First-principles data

Task: estimate the r2SCAN result for Y4ZnSe3 [I4/mmm].
Answer: mean interband ε2 from 800 to 2500 nm 21

Q: What does r2SCAN give for CuAg8 [P-31m]?
A: The mean interband ε2 from 800 to 2500 nm is 1.2.

Task: estimate the r2SCAN result for LiPd6Si4 [P-6m2].
Answer: mean interband ε2 from 800 to 2500 nm 38

Q: What does r2SCAN give for ThCr2Si2-type BaNi2As2?
A: The mean interband ε2 from 800 to 2500 nm is 16.